Calculated properties

Compound, Symmetry, System, Method, Mean distance to the nearest neighbour [Å], Shortest distance from N to its first shell of neighbours [Å], Longest distance from N to its first shell of neighbours [Å]
epsilon-NTa, "P6̄2m, #189", "ε_biax = +3% in the (0001) plane, all other strains zero", GGA-PBEsol, 2.116, 2.078, 2.193